[PET-OMat-S (machine-learned potential)] Ti2Ta2C3 [No. 12]: K0 = 216 GPa
[PBEsol] ZnHfO3 [No. 161]: K0 = 180 GPa
[PBEsol] ordered Ta1.5Nb0.5N [No. 156]: K0 = 276 GPa
[PET-OMat-S (machine-learned potential)] NbMn [No. 221]: K0 = 208 GPa
[PET-OMat-S (machine-learned potential)] Li2BeZnSb2 [No. 115]: K0 = 48 GPa
[PBEsol] BaSrGa2Si2 [P4mm]: K0 = 34 GPa
[PBEsol] CaP2 [P21/m]: K0 = 57 GPa
[PBEsol] Lu3Zr [No. 221]: K0 = 59 GPa
[PET-OMAD-S (machine-learned potential)] AgAl7 [No. 47]: K0 = 85 GPa
[HSE06] Zr3V2Zn [No. 123] (remark: not the ground state; doubtful: it relaxed to a cell whose proportions differ from the given one's by over 8%): K0 = 113 GPa
[PBEsol] MgZrPdGa [No. 216]: K0 = 114 GPa
[MACE-MPA-0 (machine-learned potential)] Sr2In2O5 [No. 121]: K0 = 95 GPa
[PBEsol] MgAu2ZnIn [No. 156]: K0 = 92 GPa
[PBEsol] Ti6W3NiPd2 [No. 71]: K0 = 194 GPa
[PET-OMAD-S (machine-learned potential)] Ba2CuZnSn2 [No. 187]: K0 = 38 GPa
[PBEsol] B2CSe [No. 122]: K0 = 200 GPa
[PBEsol] La2Pd2PBiO2 [No. 99]: K0 = 80 GPa
[PET-OMAD-S (machine-learned potential)] SrZn2Ga [No. 166]: K0 = 42 GPa
[PBEsol] HgCu2SiS2Se2 [No. 42]: K0 = 75 GPa
[PET-OMat-S (machine-learned potential)] TiWMoIr [No. 216]: K0 = 244 GPa
[PET-OMat-S (machine-learned potential)] CsRbLi2Se2 [P4mm]: K0 = 18 GPa
[r2SCAN] NiCu2Sn [P4/mmm]: K0 = 147 GPa
[MACE-MPA-0 (machine-learned potential)] ErNbAl4 [No. 216]: K0 = 126 GPa
[BEEF-vdW] Co2CrTe4 [P-42m] (remark: not the ground state; doubtful): K0 = 14 GPa
[PET-OMat-S (machine-learned potential)] Rb2FeIr3As4 [No. 21]: K0 = 58 GPa
[MACE-MPA-0 (machine-learned potential)] Ag2GaAlSe4 [No. 121]: K0 = 49 GPa
[PBEsol] Na2CdPbO4 [No. 121]: K0 = 62 GPa
[PBEsol] face-centered cubic yttrium: K0 = 42 GPa [observed: Y (hcp, P63/mmc): bulk modulus = 40 GPa (equation of state fit)]
[PET-OMAD-S (machine-learned potential)] BaSr2Sb2 [P-3m1]: K0 = 28 GPa
[PET-OMat-S (machine-learned potential)] MoGaO4 [No. 65] (remark: doubtful: it relaxed to a cell whose proportions differ from the given one's by over 8%): K0 = 199 GPa
[SevenNet-l3i5 (machine-learned potential)] NaCuF2 [No. 166]: K0 = 39 GPa
[PBEsol] VWRhPd [No. 47]: K0 = 274 GPa